Calculated properties

Within DFT (LDA), monoclinic Pt₂Ni₂Ti (P2/m) (superlattice with a 1 + 1 repeat) (remark: doubtful: it includes the strain energy of another functional's geometry) is found to have an E_form of -0.22 eV per atom.
Within r²SCAN-L, hexagonal Hg₂CaBaGe₂ (P6̄m2) (superlattice with a 2 + 2 repeat) (remark: doubtful: it includes the strain energy of another functional's geometry) is found to have an E_form of -0.48 eV per atom.